DFT results

Crystal & Space group & Functional & Result \\
\hline
Mn1 Nb3 S6 & P6$_{3}$22 & DFT-r2SCAN & largest atomic moment 4.13 μB; magnetisation 0.27 T; size of the spin polarisation at Fermi level 54 %; lead of parallel spins over the best other order 13 meV per magnetic atom \\
In2 Sb1 Se1 & I4$_{1}$/amd & r2SCAN+rVV10 & share of the equilibrium shape on {001} 32.4 % \\
chalcopyrite copper aluminum ditelluride & - & DFT-PBEsol & volume 26.8 Å³/atom \\
As1 Sb3 Te3 & R-3m & r2SCAN+rVV10 & density 6.39 g/cm³; energy above competing phases 22 meV/atom; cohesive energy 2.78 eV/atom; states at Fermi level 0.04 per eV per atom \\
La4 O9 Zn3 & C2/c & DFT-r2SCAN & net magnetic moment 0.00 μB/atom \\
Bi1 O5 Ru1 & P1 & DFT-r2SCAN & formation energy -0.90 eV/atom \\
Cu18 Mg1 P18 Sr17 & P-3m1 & DFT-HSE06 & net magnetic moment 0.00 μB/atom \\
H1 Hf8 N7 & Fm-3m & DFT-r2SCAN & density 13.71 g/cm³; cohesive energy 7.10 eV/atom; states at Fermi level 0.235 per eV per atom \\